DFT results

W₂Nb₂STe₇ (P3m1), S-site Cl (ClS), 1-in-4 replacement by HISS => N(E) within ~0.4 eV of EF 0.358 states/eV per atom
BiIn₂Ni₃ (P6̄m2) by N12 => N(E) within ~0.4 eV of EF 0.504 states/eV per atom
Ga₂Cu₃Mg (P6₃/mmc), Mg-site Sn (SnMg), 1-in-6 replacement by r2SCAN meta-GGA => N(E) within ~0.4 eV of EF 0.288 states/eV per atom
RuCuAl6 (P2/m), neutral Cu-on-Ru antisite, 32-atom cell by r²SCAN+rVV10 => N(E) within ~0.4 eV of EF 0.377 states/eV per atom
MnTa₃ (Pm3̄n), neutral Ta antisite on the Mn site (TaMn), 32-atom supercell by DFT (PBEsol) => N(E) within ~0.4 eV of EF 1.045 states/eV per atom
Sn₃Pt₄MgCa₂ (P4̄m2), neutral Sn antisite on the Pt site (SnPt) (site 2 of 3), 30-atom supercell by HSE12s => N(E) within ~0.4 eV of EF 0.390 states/eV per atom
CoCu₂Sr₂O₂S₂ (I4/mmm), Cu-site Zn (ZnCu), 1-in-8 replacement by DFT-LDA => N(E) within ~0.4 eV of EF 0.329 states/eV per atom, spin polarization near the Fermi level -71.15 %, total spin magnetic moment of the cell 7.05 Bohr magnetons, maximum site-projected spin moment 1.547 Bohr magnetons
YZr4N4 (I4/m) by SOGGA11 => N(E) within ~0.4 eV of EF 0.351 states/eV per atom
Sn₄Pt₃U₃ (I4̄3d) by HISS (remark: not the ground state) => N(E) within ~0.4 eV of EF 0.642 states/eV per atom, spin polarization near the Fermi level -8.25 %, maximum site-projected spin moment 2.009 Bohr magnetons
ZnPt₂Sc (P6₃/mmc), neutral Sc antisite on the Pt site (ScPt), 32-atom supercell by r²SCAN+SOC => N(E) within ~0.4 eV of EF 0.433 states/eV per atom
Sn₂Rh (I4/mcm), Sn-site Sc (ScSn), 1-in-16 replacement by DFT-LDA => N(E) within ~0.4 eV of EF 0.409 states/eV per atom
L10 MnPd (P4/mmm), Pb substituting for Mn, 1 in 16 by DFT (PBEsol) => N(E) within ~0.4 eV of EF 0.498 states/eV per atom, spin polarization near the Fermi level 1.32 %, total spin magnetic moment of the cell 3.764 Bohr magnetons, maximum site-projected spin moment 3.795 Bohr magnetons
SnSc₄GeN (Cmcm) by DFT-LDA => N(E) within ~0.4 eV of EF 0.654 states/eV per atom
La₄O (R3̄m), O-site Cl (ClO), 1-in-7 replacement by DFT (PBEsol) => N(E) within ~0.4 eV of EF 1.086 states/eV per atom
AgCsF₃ (I4/mcm), F-site O (OF) (5-fold site), doped with 16.7% oxygen by DFT-LDA => N(E) within ~0.4 eV of EF 0.613 states/eV per atom
WMoSi₆C₈ (Amm2) by DFT-LDA => N(E) within ~0.4 eV of EF 0.512 states/eV per atom
Al₆Ni₃Pt₂Ir (P4mm), neutral vacancy on the Pt sublattice (VPt) (next to 8 Al, 1 Ni and 5 Pt), 48-atom supercell by DFT (PBEsol) (remark: doubtful: a reported test of magnetic order or of stability may not show what is said of it) => N(E) within ~0.4 eV of EF 0.374 states/eV per atom
AuAg₅Pd₈ (C2/m) by DFT (PBEsol) => N(E) within ~0.4 eV of EF 0.947 states/eV per atom, mixing enthalpy with respect to Immm Pd₄Au₃ and Immm Pd₄Ag₃ -3.616 meV per atom
WNbTe₄, 2D sheet by r²SCAN+rVV10 => N(E) within ~0.4 eV of EF 0.520 states/eV per atom
VMo3Ge5Si3 (Pm), neutral V-on-Mo antisite (site 1 of 3), 24-atom cell by DFT-LDA => N(E) within ~0.4 eV of EF 0.355 states/eV per atom
corundum-type Ti₂O₃ (R3̄c), Ti-site Cr (CrTi), doped with 12.5% chromium by HSE06 hybrid DFT (remark: doubtful: the cells may be in different spin or electronic states, so their differences needn't come from the stated change) => N(E) within ~0.4 eV of EF 0.001 states/eV per atom
Al₈Mg₃Ca (P3m1), Al-site Sn (SnAl) (site 4 of 4), 1-in-24 replacement by r²SCAN+SOC => N(E) within ~0.4 eV of EF 0.404 states/eV per atom
La₄Ca₂As₃N₂ (I4/mmm), neutral O at an interstitial site (Oᵢ), 33-atom supercell by r2SCAN meta-GGA => N(E) within ~0.4 eV of EF 0.143 states/eV per atom
OsCs₃O₄ (I4/mmm), neutral vacancy on the Cs sublattice (VCs) (8-fold site), 32-atom supercell by GAM => N(E) within ~0.4 eV of EF 0.433 states/eV per atom, spin polarization near the Fermi level 62.85 %, total spin magnetic moment of the cell 2.998 Bohr magnetons, maximum site-projected spin moment 0.453 Bohr magnetons
Co₂IrNb (P4/mmm) by r2SCAN meta-GGA => N(E) within ~0.4 eV of EF 0.737 states/eV per atom
B20 NiSi (P213) by HSEsol => N(E) within ~0.4 eV of EF 0.242 states/eV per atom
A15 PdV₃, Pd-site Si (Si_Pd), doped with 25% silicon by HSE06 hybrid DFT => N(E) within ~0.4 eV of EF 0.552 states/eV per atom
Sn₄Pt₄MnLi₃ (P4̄3m) by HSE12s (remark: not the ground state) => N(E) within ~0.4 eV of EF 0.413 states/eV per atom, spin polarization near the Fermi level -3.90 %, maximum site-projected spin moment 4.550 Bohr magnetons, mixing enthalpy with respect to F4̄3m LiPtSn and F4̄3m MnPtSn 5.937 meV per atom
Hf2STe3 (Pm), P substituting for Te (site 2 of 3), 1 in 12 by HSE06+D3(BJ) => N(E) within ~0.4 eV of EF 0.163 states/eV per atom
CoRhIrTa (P1̄) by BEEF-vdW => N(E) within ~0.4 eV of EF 0.753 states/eV per atom
Sc₂PBi (R3̄m) by vdW-DF-cx => N(E) within ~0.4 eV of EF 0.394 states/eV per atom
Zr₈N₃O₂ (C2/m) by DFT (PBEsol) => N(E) within ~0.4 eV of EF 0.524 states/eV per atom